Calculated properties

HSE06+D3 predicts that ZrCl$_2$ (zirconium dichloride) (space group P6$_3$/mmc) has a formation energy of -1.94 eV/atom. When ZrCl2 (phase not stated) is measured, the formation enthalpy is -502 kJ/mol (298.15 K).
r²SCAN predicts that cubic potassium hexaiodoplatinate(IV) has a formation energy of -0.87 eV/atom.
r2SCAN+rVV10 gives LiCa2AlC2 (space group Ibam) a formation energy of -0.02 eV/atom.
r²SCAN predicts that Ga1 Re1 Rh1 V1 (space group F$\bar{4}$3m) has a formation energy of -0.39 eV/atom.
r²SCAN predicts that K1 Na3 S4 (space group Pmm2) has a formation energy of -1.01 eV/atom.
r²SCAN predicts that CaP (calcium monophosphide) (space group P$\bar{6}$2m) has a formation energy of -1.28 eV/atom.
r²SCAN predicts that LiAlH$_4$ (lithium aluminium hydride) (space group P2$_1$/c) has a formation energy of -0.23 eV/atom. As measured, LiAlH4 (monoclinic, P21/c) has a formation enthalpy of -117 kJ/mol (298.15 K).
r²SCAN predicts that Al1 Cu2 Ga1 S2 Se2 (space group C2) has a formation energy of -0.74 eV/atom.
r2SCAN+rVV10 gives CdZn(OH)4 (space group P-3m1) a formation energy of -1.21 eV/atom.
GGA-PBE predicts that Sc2BeGe2 (space group Immm) has a formation energy of -0.55 eV/atom.
vdW-DF-cx gives Mo1 Nb1 Te1 (space group P4/nmm) a formation energy of -0.15 eV/atom.
r²SCAN predicts that Ga2 O5 Si1 (space group P$\bar{1}$) has a formation energy of -2.41 eV/atom.
r²SCAN gives Hg1 Tb1 (space group Pm$\bar{3}$m) a formation energy of -0.60 eV/atom.
r2SCAN+rVV10 predicts that Sb1 Se1 Y1 (space group P4/nmm) has a formation energy of -1.55 eV/atom.
r²SCAN gives Li1 O4 Ti3 (space group Pm$\bar{3}$m) a formation energy of -2.71 eV/atom.
r2SCAN+rVV10 predicts that S2 Sn1 Ti1 (space group R$\bar{3}$m) has a formation energy of -1.14 eV/atom.